r²SCAN gives Lu₂AsTe (R-3m) a ρ_calc of 9.149 g/cc, an average distance from each atom to its closest neighbor of 2.863 angstrom, an a-axis length of 4.099 angstrom, a unit-cell parameter c of 20.67 angstrom and an average nearest-neighbor distance at the 6-coordinate Lu site of 2.934 angstrom.
r²SCAN gives LiMg₂Hf₃Ir₆ (Immm) a ρ_calc of 15.38 g/cc, an average distance from each atom to its closest neighbor of 2.719 angstrom, an a-axis length of 4.462 angstrom, a unit-cell parameter b of 6.309 angstrom, a unit-cell parameter c of 13.37 angstrom and an average nearest-neighbor distance at the 14-coordinate Li site of 2.904 angstrom.